## InGa₃PSb₂As (space group Pmm2), -3% uniaxial strain along [001]
DFT-LDA results
energy relative to the unstrained cell: 4.417 meV/atom
uniaxial stress, positive in tension: -1.714 GPa

## MgZnO₂ (space group R3m), -0.5% biaxial strain in the (0001) plane
PET-OMAD-S (machine-learned potential) results
energy relative to the unstrained cell: 0.447 meV/atom
mean in-plane stress, positive in tension: -1.218 GPa

## ScAlO₃ (space group P2₁/m), +3% biaxial strain in the (100) plane, other dimensions held
MACE-MPA-0 (machine-learned potential) results
energy relative to the unstrained cell: 22.02 meV/atom
mean in-plane stress, positive in tension: 9.084 GPa

## RbCdCl₃ (space group P6₃/mmc), -1.5% biaxial strain in the (10-10) plane
PET-OMat-S (machine-learned potential) results
energy relative to the unstrained cell: 1.291 meV/atom
mean in-plane stress, positive in tension: -0.461 GPa

## cooperite (PtS), +0.75% shear strain between [001] and [100]
DFT (r2SCAN) results
energy relative to the unstrained cell: 0.098 meV/atom
shear stress: 0.215 GPa

## 10H-ZnS, -2.4% biaxial strain in the (0001) plane, other dimensions held
Stillinger-Weber (force field) results
energy relative to the unstrained cell: 16.66 meV/atom
mean in-plane stress, positive in tension: -6.819 GPa

## Ca₃PbF₈ (space group Pm-3m), +1.6% biaxial strain in the (001) plane, other dimensions held
PET-OMAD-S (machine-learned potential) results
energy relative to the unstrained cell: 4.227 meV/atom
mean in-plane stress, positive in tension: 2.867 GPa

## VPd₂Pt (space group P4/mmm), -2.4% biaxial strain in the (100) plane
SevenNet-l3i5 (machine-learned potential) results
energy relative to the unstrained cell: 13.65 meV/atom
mean in-plane stress, positive in tension: -6.442 GPa

## YScAl₂N₄ (space group P2/m), +3.6% biaxial strain in the (001) plane, other dimensions held
DFT (PBEsol) results
energy relative to the unstrained cell: 42.45 meV/atom
mean in-plane stress, positive in tension: 16.83 GPa

## GaAlAs₂ (space group P3m1), +1.5% biaxial strain in the (0001) plane, other dimensions held
PBEsol+D3(BJ) results
energy relative to the unstrained cell: 5.702 meV/atom
mean in-plane stress, positive in tension: 2.657 GPa

## hexagonal diamond Si, -1.5% biaxial strain in the (0001) plane
PET-OMat-S (machine-learned potential) results
energy relative to the unstrained cell: 6.529 meV/atom
mean in-plane stress, positive in tension: -3.388 GPa

## Cd₂Si₂PSbAs₂ (space group C2), +2% uniaxial strain along [010]
PET-MAD-S 1.6 (machine-learned potential) results
energy relative to the unstrained cell: 1.749 meV/atom
uniaxial stress, positive in tension: 1.183 GPa

## ScAlN₂ (space group P-4m2), -2% biaxial strain in the (001) plane
SCAN results
energy relative to the unstrained cell: 5.895 meV/atom
mean in-plane stress, positive in tension: -4.011 GPa

## T′-La₂CuO₄ (space group I4/mmm), -2.25% biaxial strain in the (100) plane, other dimensions held
CHGNet 0.3.0 (machine-learned potential) results
energy relative to the unstrained cell: 11.54 meV/atom
mean in-plane stress, positive in tension: -6.131 GPa

## RuAl₂ (space group I4/mmm), +2.25% uniaxial strain along [001]
N12 results
energy relative to the unstrained cell: 3.861 meV/atom
uniaxial stress, positive in tension: 3.926 GPa

## B₃As₂Sb (space group Imm2), +1.5% uniaxial strain along [010]
DFT (r2SCAN) results
energy relative to the unstrained cell: 2.863 meV/atom
uniaxial stress, positive in tension: 4.047 GPa

## wurtzite AlP (space group P6₃mc), +1.6% biaxial strain in the (0001) plane, other dimensions held
GFN1-xTB (tight binding) results
energy relative to the unstrained cell: 5.561 meV/atom
mean in-plane stress, positive in tension: 2.483 GPa

## Ba₂YAg₅S₆ (space group C2/m), +0.5% biaxial strain in the (010) plane
DFT (r2SCAN) results
energy relative to the unstrained cell: 0.380 meV/atom
mean in-plane stress, positive in tension: 0.518 GPa

## Ga₃Al₃TeSe₂S₃ (space group P31m), +2% biaxial strain in the (0001) plane
r²SCAN+D3(BJ) results
energy relative to the unstrained cell: 7.253 meV/atom
mean in-plane stress, positive in tension: 2.330 GPa

## Rb₂PbCd₂Se₄ (space group C2/m), +3% uniaxial strain along [010], other dimensions held
r²SCAN+rVV10 results
energy relative to the unstrained cell: 4.579 meV/atom
uniaxial stress, positive in tension: 1.555 GPa

## Mg₃BN₃ (space group P4/mmm), -1.6% biaxial strain in the (001) plane
MACE-MPA-0 (machine-learned potential) results
energy relative to the unstrained cell: 3.576 meV/atom
mean in-plane stress, positive in tension: -3.392 GPa

## BeHgS₂ (space group P-4m2), -0.75% uniaxial strain along [001]
DFT-LDA results
energy relative to the unstrained cell: 0.233 meV/atom
uniaxial stress, positive in tension: -0.500 GPa

## Ba₂MgCdZn₂Se₆ (space group C2/m), +0.8% biaxial strain in the (010) plane
PET-MAD-S 1.6 (machine-learned potential) results
energy relative to the unstrained cell: 0.651 meV/atom
mean in-plane stress, positive in tension: 0.522 GPa

## MgY₃N (space group Pm-3m), -1.5% biaxial strain in the (001) plane
DFT (PBEsol) results
energy relative to the unstrained cell: 5.149 meV/atom
mean in-plane stress, positive in tension: -2.522 GPa